First-principles data

V6Ga2C (I4/mmm); HSE (remark: doubtful: it includes the strain energy of another functional's geometry); formation energy: -0.38 eV per atom
tetragonal Cd4Zr3ScBi4 (I-42m); r²SCAN; formation energy: -0.33 eV per atom